Simulation summary

compound	space group	system	method	HSE06 starting-point band gap for G0W0 [eV]
ferrous titanate (FeTiO3)	P-1	-	DFT (HSE06)	2.54
barium iron oxide (Ba3Fe2O6)	I4/mmm	-	DFT (HSE06)	3.02
aluminum chromium chloride (AlCrCl6)	C2	-	DFT (HSE06)	4.08
nickel manganese oxide (Ni2Mn3O8)	C2/m	start: HSE06	DFT (HSE06)	2.90
bismuth manganese iron oxide (Bi4MnFe3O12)	P1	-	DFT (HSE06)	2.64
calcium vanadium oxide (Ca2V3O8)	C2/m	-	DFT (HSE06)	2.47